Calculated properties

fluorinated α-Al2O3(0001), with 15.3 F per nm², ligand transfer F* + Zn(C2H5)2 → C2H5* + ZnF(C2H5), which hands C2H5 to a top Al atom (originally bonded to 3 O and 3 F), 1.37 nm² cell | r²SCAN+rVV10 | equilibrium length of the newly formed C-Al bond in the optimized product structure: 2.05 Å